{"compound": "amorphous SiO₂ surface bearing 1.4 free OH groups per square nanometer", "system": "etch step (*O)3Si(OH) + HF(g) + HF(g) → (*O)2SiF(OH) + *OH + HF(g) (HF breaking the Si-O back bond, with a second HF as the proton's relay), at the Si that starts bonded to O at 1.62, O at 1.63, O at 1.65 and O at 1.66 Å, whose 1.66 Å bond breaks, 1.45 nm² cell", "method": "HSE06-D3(BJ)//r2SCAN+rVV10", "remark": "one patch of a glass that a learned potential made; one site of one small amorphous model; the surface is metastable, as it has a lower form", "calculated gap of the thin slab with its surface states (before the step) [eV]": 6.89, "highest occupied level of the slab (before the step, relative to vacuum) [eV]": -8.95, "lowest unoccupied level of the slab (before the step, relative to vacuum) [eV]": -2.05, "calculated gap of the thin slab with its surface states (at the transition state) [eV]": 6.90, "calculated gap of the thin slab with its surface states (after the step, with any gaseous product gone) [eV]": 7.14, "highest occupied level of the slab (after the step, with any gaseous product gone, relative to vacuum) [eV]": -8.70}
{"compound": "OH/H-terminated Si(100)-(2×1) (one of each per dimer, all OH on the same side of the dimer row)", "system": "reaction O-H* + SiH2Cl2 → O-SiH2Cl* + HCl (first ligand exchange), 1.18 nm² cell", "method": "HSE06-D3(BJ)//r2SCAN+rVV10", "remark": "its k-points omit Γ, so the gap may be too wide", "calculated gap of the thin slab with its surface states (before the step) [eV]": 1.99, "highest occupied level of the slab (before the step, relative to vacuum) [eV]": -5.25, "lowest unoccupied level of the slab (before the step, relative to vacuum) [eV]": -3.26, "calculated gap of the thin slab with its surface states (at the transition state) [eV]": 2.00, "calculated gap of the thin slab with its surface states (after the step, with any gaseous product gone) [eV]": 1.99, "highest occupied level of the slab (after the step, with any gaseous product gone, relative to vacuum) [eV]": -5.30}
{"compound": "β-Si3N4(0001) with 6.0 NH2 and 6.0 NH per nm²", "system": "etch step (*N)2(*NH)Si(OCH3) + H2O(g) → (*N)2Si(OCH3)(OH)···*NH2 (H2O adding across the Si-N back bond (to *NH)), 1.50 nm² cell", "method": "r2SCAN+rVV10", "calculated gap of the thin slab with its surface states (before the step) [eV]": 3.76, "calculated gap of the thin slab with its surface states (at the transition state) [eV]": 3.83, "calculated gap of the thin slab with its surface states (with the products adsorbed) [eV]": 3.80}